First-principles data

HfRuI2Br4 [C2/m] | r2SCAN+D3(BJ) | volume: 31.6 Å^3/atom